Computed values

1. Hf2ZrS6 (C2/m), sheet, 1 layer: r2SCAN meta-GGA computed smallest direct gap 1.589 eV
2. PdSeS (Pca2<sub>1</sub>, #29), point defect P<sub>S</sub>, 1 of 8 replaced: DFT (PBEsol) lattice constant a 6.884 Å, lattice constant b 5.760 Å, lattice constant c 5.700 Å, mean distance from the doped site to its 3 nearest neighbours 2.332 Å, change in volume per atom -6.581 %
3. L12 PtNi3 (Pm-3m), (111) surface, 8.3 Å film: MACE-MPA-0 (machine-learned potential) surface energy 1.86 J/m2
4. BiSbSTe<sub>2</sub> (R3m, #160), two-dimensional structure, 1 ML: PBE+D3(BJ) cleavage energy 0.47 J/m2
5. Ni<sub>2</sub>GeSi (Pmn2<sub>1</sub>, #31): PET-OMat-S (machine-learned potential) lowest optical phonon at the zone centre (negative if imaginary) 122.4 cm⁻¹
6. HfTiN<sub>2</sub> (P1, #1), point defect V<sub>Ti</sub>[0] (site 1 of 3), 24-atom supercell, elemental reference states: DFT (PBE) defect formation energy 2.46 eV
7. marcasite-type FeSe<sub>2</sub>(100) slab (Pnnm, #58), 21.2 Å thick film: WC work function 4.60 eV
8. AlB<sub>3</sub>N<sub>4</sub> (P-43m, #215): DFT (PBEsol) highest zone-centre vibration of the computed cell 1019 cm⁻¹, energy of mixing from BN and AlN in the F-43m structure 299.8 meV/atom